Within PBE0-D3(BJ)//ωB97X-D3(BJ), the gas-phase ion-pair formation e⁻ + Rh(acac)(C4H6) → Rh(C4H6)⁺ + acac⁻ + e⁻ (acac: acetylacetonato, ligand: butadiene) (remark: not checked against measurements) is found to have a thermodynamic energy threshold E_thr at 0 K of 7.80 eV. the gas-phase DEA channel RuCl2(CO)3 + e⁻ → RuCl2(CO)2⁻ + CO was studied in B2GP-PLYP-D3(BJ)//ωB97X-D3(BJ) (remark: not checked against measurements), where its thermodynamic energy threshold E_thr at 0 K equals -1.88 eV. Within ωB97M-V//ωB97X-D3(BJ), the gas-phase dissociative electron attachment e⁻ + SiEtF → SiF + C2H5⁻ (remark: not checked against measurements) is found to have a thermodynamic energy threshold E_thr at 0 K of 3.32 eV. Within B2GP-PLYP-D3(BJ)//ωB97X-D3(BJ), the gas-phase dissociative ionization e⁻ + TiOF → TiO + F⁺ + 2 e⁻ (remark: not checked against measurements) is found to have a thermodynamic energy threshold E_thr at 0 K of 23.16 eV. the gas-phase dissociative ionization e⁻ + AlMe2(SiH3) → AlMe2 + SiH3⁺ + 2 e⁻ was studied in r2SCAN-D4//ωB97X-D3(BJ) (remark: not checked against measurements), where its thermodynamic energy threshold E_thr at 0 K equals 11.14 eV. the gas-phase dissociative ionization e⁻ + BCl(NEtMe) → BCl + NEtMe⁺ (rearranged) + 2 e⁻ was studied in PBE0-D3(BJ)//ωB97X-D3(BJ) (remark: not checked against measurements), where its thermodynamic energy threshold E_thr at 0 K equals 9.14 eV. Within r2SCAN-D4//ωB97X-D3(BJ), the gas-phase dissociative ionization e⁻ + GaH2Et → GaHEt⁺ + H + 2 e⁻ (remark: not checked against measurements) is found to have a thermodynamic energy threshold E_thr at 0 K of 9.73 eV. Within r2SCAN-D4//ωB97X-D3(BJ), electron ionization of gaseous XeF with loss of a neutral fluorine atom to leave Xe⁺ + 2e⁻ (remark: not checked against measurements) is found to have a thermodynamic energy threshold E_thr at 0 K of 12.57 eV. Within B2GP-PLYP-D3(BJ)//ωB97X-D3(BJ), the gas-phase dissociative electron attachment e⁻ + InMe2(OtBu) → InMe(OtBu) + CH3⁻ (remark: not checked against measurements) is found to have a thermodynamic energy threshold E_thr at 0 K of 2.59 eV. Within B2GP-PLYP-D3(BJ)//ωB97X-D3(BJ), the gas-phase dissociative electron attachment e⁻ + TaCl4(dmae) → TaCl3(dmae) + Cl⁻ (dmae: 2-dimethylaminoethoxo) (remark: not checked against measurements) is found to have a thermodynamic energy threshold E_thr at 0 K of 0.53 eV. Within CCSD(T)//ωB97X-D3(BJ), the gas-phase dissociative electron attachment e⁻ + HfMe3 → HfMe2 + CH3⁻ (remark: not checked against measurements; the spin-orbit correction may lower a closed shell slightly too much) is found to have a thermodynamic energy threshold E_thr at 0 K of 2.87 eV. Within r2SCAN-D4//ωB97X-D3(BJ), the gas-phase dissociative ionization e⁻ + Sn(CH2Ph)Cl3 → SnCl3 + CH2Ph⁺ + 2 e⁻ (remark: not checked against measurements) is found to have a thermodynamic energy threshold E_thr at 0 K of 9.44 eV. Within CCSD(T)//ωB97X-D3(BJ), the gas-phase dissociative ionization e⁻ + CoO → Co + O⁺ + 2 e⁻ (remark: not checked against measurements; some of this molecule's thresholds have a large triples correction) is found to have a thermodynamic energy threshold E_thr at 0 K of 17.99 eV. the gas-phase ion-pair process e⁻ + Rh(OH)3 → Rh(OH)2⁺ + OH⁻ + e⁻ was studied in PBE0-D3(BJ)//ωB97X-D3(BJ) (remark: not checked against measurements; a ground state's spin is unsure), where its thermodynamic energy threshold E_thr at 0 K equals 10.22 eV. the ion-pair dissociation channel e⁻ + Si2H6 → SiH3⁻ + SiH3⁺ + e⁻ (gas phase) was studied in B2GP-PLYP-D3(BJ)//ωB97X-D3(BJ) (remark: not checked against measurements), where its thermodynamic energy threshold E_thr at 0 K equals 9.98 eV. the reaction Pt(CO)3(PH3)(g) + e⁻ → Pt(CO)3⁺(g) + PH3(g) + 2e⁻ was studied in PBE0-D3(BJ)//ωB97X-D3(BJ) (remark: not checked against measurements), where its thermodynamic energy threshold E_thr at 0 K equals 9.32 eV.